| Compound | System | Functional | Remark | Result |
|---|---|---|---|---|
| Si<sub>3</sub>Ge (P-4m2) with a substitutional Te concentration of 1.9×10²⁰/cm³ (1.56% of Ge lattice sites) | ordered-alloy model without spin-orbit coupling, periodic arrangement of neutral dopant atoms, undoped bulk r2SCAN cell dimensions | LAK on r2SCAN geometries | not checked against measurements; its carriers are neither clearly free nor bound | change in VBM energy due to doping, with the host atom cores as reference -0.016 eV; unfolded weight at the valence band edge E<sub>v</sub> 98 %; atom-projected weight of Te at the valence band edge E<sub>V</sub> 0.4 % |
| anatase TiO2 (I41/amd) with Si on 3.12% of the Ti sites (9.1×10²⁰ cm⁻³) | periodic array of neutral dopants, at the undoped r2SCAN lattice, no spin-orbit coupling | DFT (r2SCAN) | not checked against measurements | change in VBM energy due to doping, with the host atom cores as reference 0.024 eV; unfolded weight at the valence band edge E<sub>v</sub> 98 %; atom-projected weight of Si at the valence band edge E<sub>V</sub> 0.0 %; E<sub>C</sub>(doped) − E<sub>C</sub>(undoped) with the host cores aligned 0.041 eV; unfolded weight at the conduction band edge E<sub>c</sub> 95 %; Si contribution to the conduction band minimum 0.0 % |
| cubic BN (F-43m) containing 1.3×10²¹ cm⁻³ substitutional Se on N sites (1.56% site fraction) | neutral dopants arranged periodically, fixed undoped r2SCAN cell, without spin-orbit interaction | LAK on r2SCAN geometries | not checked against measurements | change in VBM energy due to doping, with the host atom cores as reference 0.081 eV; unfolded weight at the valence band edge E<sub>v</sub> 92 %; atom-projected weight of Se at the valence band edge E<sub>V</sub> 5.5 %; E<sub>C</sub>(doped) − E<sub>C</sub>(undoped) with the host cores aligned -0.151 eV; unfolded weight at the conduction band edge E<sub>c</sub> 99 %; Se contribution to the conduction band minimum 3.7 % |
| Se-substituted GaP (F-43m, 3.12% Se occupancy on the P site, 7.7×10²⁰ cm⁻³) | neutral dopants arranged periodically, fixed undoped r2SCAN cell, without spin-orbit interaction | TASK on r2SCAN geometries | not checked against measurements | change in VBM energy due to doping, with the host atom cores as reference -0.059 eV; unfolded weight at the valence band edge E<sub>v</sub> 99 %; atom-projected weight of Se at the valence band edge E<sub>V</sub> 1.8 %; E<sub>C</sub>(doped) − E<sub>C</sub>(undoped) with the host cores aligned -0.078 eV; unfolded weight at the conduction band edge E<sub>c</sub> 90 %; Se contribution to the conduction band minimum 3.1 % |